| formula | symmetry | theory | result |
|---|---|---|---|
| tetragonal TaIr$_{3}$Ga$_{2}$ | #123 | r2SCAN | nearest neighbours (Ir–Ga) 2.60 Å; nearest neighbours (Ta–Ir) 2.81 Å |
| rhombohedral Sr$_{3}$Ce$_{3}$NpN$_{8}$ | #166 | r2SCAN | nearest neighbours (Np–N) 2.17 Å; nearest neighbours (Ce–N) 2.41 Å; nearest neighbours (Sr–N) 2.71 Å |
| hexagonal HfIr$_{3}$B$_{4}$ | #176 | r2SCAN | nearest neighbours (B–B) 1.75 Å; nearest neighbours (Ir–B) 2.14 Å; nearest neighbours (Hf–B) 2.59 Å |
| tetragonal ScNi$_{2}$RuC | #123 | r2SCAN | nearest neighbours (Ni–C) 1.93 Å; nearest neighbours (Ru–C) 2.01 Å; nearest neighbours (Sc–Ru) 2.73 Å |
| tetragonal SrPtZn$_{6}$ | #123 | r2SCAN | nearest neighbours (Zn–Zn) 2.52 Å; nearest neighbours (Pt–Zn) 2.56 Å; nearest neighbours (Sr–Zn) 3.33 Å |
| orthorhombic ErCo₃Si₂ | Imma | r2SCAN | nearest neighbours (Co–Si) 2.27 Å; nearest neighbours (Er–Co) 2.91 Å |
| Cr3As | Pm-3n | r2SCAN | nearest neighbours (Cr–Cr) 2.36 Å; nearest neighbours (Cr–As) 2.64 Å |
| triclinic Na$_{2}$CrTi$_{3}$(PO$_{4}$)$_{6}$ | #1 | r2SCAN+U | nearest neighbours (P–O) 1.52 Å; nearest neighbours (Cr–O) 1.86 Å; nearest neighbours (Ti–O) 1.89 Å; nearest neighbours (Na–O) 2.36 Å |
| trigonal Sc$_{3}$Cu$_{8}$Ag | #156 | r2SCAN | nearest neighbours (Cu–Cu) 2.44 Å; nearest neighbours (Sc–Cu) 2.78 Å; nearest neighbours (Cu–Ag) 2.85 Å |
| tetragonal CuMnOSe | #129 | r2SCAN | nearest neighbours (Cu–O) 1.92 Å; nearest neighbours (Mn–Se) 2.61 Å |
| LaPd2Al2 | I4/mmm | r2SCAN | nearest neighbours (Pd–Al) 2.53 Å; nearest neighbours (La–Pd) 3.29 Å |
| triclinic C$_{14}$H$_{20}$N$_{2}$O | #2 | r2SCAN+rVV10 | nearest neighbours (C–H) 1.09 Å; nearest neighbours (C–O) 1.23 Å; nearest neighbours (C–N) 1.36 Å |
| orthorhombic YbNiGa$_{2}$ | #63 | r2SCAN | nearest neighbours (Ni–Ga) 2.45 Å; nearest neighbours (Yb–Ni) 2.80 Å |
| TaMnB | Pmma | r2SCAN | nearest neighbours (B–B) 1.91 Å; nearest neighbours (Mn–B) 2.15 Å; nearest neighbours (Ta–B) 2.38 Å |
| orthorhombic Ag$_{2}$InF$_{5}$ | #63 | r2SCAN | nearest neighbours (In–F) 2.04 Å; nearest neighbours (Ag–F) 2.32 Å |
| K2PdBrF3 | Amm2 | r2SCAN | nearest neighbours (Pd–F) 1.98 Å; nearest neighbours (Pd–Br) 2.39 Å; nearest neighbours (K–F) 2.68 Å |
| CsRbCl6 | P2/m | r2SCAN+rVV10 | nearest neighbours (Cl–Cl) 2.29 Å; nearest neighbours (Cs–Cl) 3.35 Å; nearest neighbours (Rb–Cl) 3.35 Å |
| orthorhombic Ba$_{2}$ScGeS$_{5}$ | #36 | r2SCAN+rVV10 | nearest neighbours (Ge–S) 2.25 Å; nearest neighbours (Sc–S) 2.44 Å; nearest neighbours (Ba–S) 3.13 Å |
| orthorhombic Ba$_{2}$CoO$_{4}$ | #63 | r2SCAN+U | nearest neighbours (Co–O) 1.78 Å; nearest neighbours (Ba–O) 2.56 Å |
| orthorhombic Ti$_{2}$TaSb | #40 | r2SCAN | nearest neighbours (Ti–Ta) 2.60 Å; nearest neighbours (Ti–Ti) 2.61 Å; nearest neighbours (Ti–Sb) 2.90 Å |
| orthorhombic Ba$_{2}$TiAs$_{2}$ | #72 | r2SCAN+rVV10 | nearest neighbours (Ti–As) 2.56 Å; nearest neighbours (Ba–As) 3.34 Å |
| Pd3Cu2As | Cmmm | r2SCAN | nearest neighbours (Pd–As) 2.53 Å; nearest neighbours (Pd–Cu) 2.61 Å |
| tetragonal MgIn$_{2}$Ge | #123 | r2SCAN | nearest neighbours (In–In) 3.08 Å; nearest neighbours (Mg–Ge) 3.08 Å |
| Cs3H2I3 | P-1 | r2SCAN+rVV10 | nearest neighbours (H–H) 0.75 Å; nearest neighbours (H–I) 2.85 Å; nearest neighbours (Cs–H) 2.94 Å; nearest neighbours (Cs–I) 3.81 Å |